Compound & Space group & System & Functional & Remark & Result \\
\hline
K2AgNiBr6 & R-3 & (10-10) surface, 6.3 Å film & DFT-PBEsol & - & largest on-site spin moment 1.451 μB \\
intermetallic MnNi$_{3}$Zn$_{2}$ & P$\bar{3}$m1 & - & SOGGA & - & near-Fermi-level density of states (DOS, window half-width ≈ 0.4 eV) 0.556 states/eV per atom; near-E$_{F}$ spin polarization -17.80 %; largest on-site spin moment 3.269 μB \\
Hg2Zn3S4Se & Cm & (010) surface, 3.9 Å film & DFT-PBEsol & - & electron affinity χ 3.88 eV \\
intermetallic SrAg$_{7}$Zn$_{5}$ & C2 & point defect Ga$_{Zn}$ (next to 6 Ag and 4 Zn), 1 in 10 & DFT (r2SCAN) & - & cell length a 10.66 Å; unit cell dimension b 9.423 Å; lattice parameter c 5.189 Å; average of the 10 shortest interatomic distances from the doping site 2.806 Å; relative variation of the volume per atom 0.313 % \\
strontium platinum aluminum silicide Sr$_{2}$Pt$_{4}$Al$_{3}$Si & C222 & - & DFT-PBEsol & - & cell length a 6.167 Å; unit cell dimension b 6.179 Å; lattice parameter c 9.982 Å \\
intermetallic Nb$_{5}$Mo & P4/mmm & point defect Mn$_{Nb}$ (site 1 of 3), 1 in 20 & hybrid DFT (HSE06) & doubtful: it includes the strain energy of another functional's geometry & substitution energy 1.60 eV \\
H$_{4}$CoO$_{2}$Br$_{2}$ & C2/m & - & hybrid DFT (HSE06) & - & calculated energy separation between the highest filled and lowest empty states 3.998 eV; largest on-site spin moment 2.676 μB \\
palladium zinc fluoride PdZnF$_{6}$ & R$\bar{3}$ & (11$\bar{2}$0) surface, 7.5 Å film & r2SCAN+D3(BJ) & - & specific surface energy 0.91 J/m^2 \\
Hf2ZrNb2S10 & P3m1 & neutral S vacancy (site 9 of 10), 45-atom cell, from the pure elements & PET-OMat-S (machine-learned potential) & doubtful: it includes the strain energy of another functional's geometry & formation enthalpy 1.60 eV \\
intermetallic La$_{3}$NiSn & P6$_{3}$/mmc & - & DFT (r2SCAN) & - & cell length a 7.560 Å; lattice parameter c 5.777 Å; ρ$_{calc}$ 6.901 g/cm3; nearest-neighbor distance averaged over all atoms 2.933 Å; smallest interatomic separation 2.791 Å \\
intermetallic Sc$_{5}$Ag$_{4}$In & P4/mmm & - & DFT (r2SCAN) & - & formation energy -0.34 eV/atom \\
intermetallic YPd$_{2}$Au$_{8}$ & - & (100)-oriented slab, about 7 Å thick (on the ordered crystal's own axes) & rev-vdW-DF2 & doubtful & near-Fermi-level density of states (DOS, window half-width ≈ 0.2 eV) 0.434 states/eV per atom \\
intermetallic ScPd$_{2}$Sn(10$\bar{1}$0) surface & P6$_{3}$/mmc & 7.7 Å film & DFT (r2SCAN) & - & vacuum work function 3.87 eV \\
intermetallic MgZr$_{4}$Cu(110) surface & P4/mmm & 8.8 Å film & HISS & - & vacuum work function 3.53 eV \\
intermetallic ScPtAg(001) surface & P4/nmm & 8.7 Å film & HSEsol+SOC & - & calculated energy band gap 0.00 eV \\
In3Al2BAs6 & Cm & - & SOGGA11 & - & cell volume per atom 23.8 Å³ per atom \\